Simulation summary

r2SCAN on r2SCAN+rVV10 geometries gives a Cl atom (in CH3AlCl; bonded to Al, and to Hf of the surface; accepting an H bond from O) of the adsorbed product of the step O-H* + AlMe2Cl → O-AlMeCl* + CH4 on hydroxylated (001) surface of monoclinic HfO2 with 7.6 bridging OH groups per nm² (areal coverage of 0.95 per square nanometer) (remark: the product may have lower forms) a Bader charge of Cl (ground state) of -0.78 e, a Bader charge of Cl (with the core hole, counting its charge) of -0.02 e and an adsorbate's gain of Bader electrons with the core hole (which overstates the charge transfer) of 0.20.